Calculated properties

TM gives neutral antisite P on the Al sublattice (site 2 of 2) in indium aluminum phosphide (In2AlP3) in Pm (24-atom supercell, elemental reference states) (remark: doubtful: it includes the strain energy of another functional's geometry) a formation energy of 2.94 eV.
hybrid DFT (HSE06) predicts that neutral antisite As on the Ga sublattice (site 6 of 8) in ordered GaP0.25As0.375Sb0.375 in Pm (32-atom supercell, elemental reference states) (remark: doubtful: it includes the strain energy of another functional's geometry) has a formation energy of 2.24 eV.